compound	system	method	remark	intensity-weighted band centre (harmonic) [cm⁻¹]
a-SiO2 surface at a coverage of 4.1 OH/nm²	band of the bend of OH bonded to Si (mixed with the Si-O stretch of OH bonded to Si; O-C stretch of CH3 bonded to O; 2 modes per cell) at the reacting site after the step O-H* + Si(nPr)(OMe)3 → O-Si(nPr)(OMe)2* + MeOH, 1.5 nm² supercell	r2SCAN+rVV10	such values missed their lab check in r2SCAN+rVV10; one small patch, and a learned potential made the glass; the product may have lower forms	1057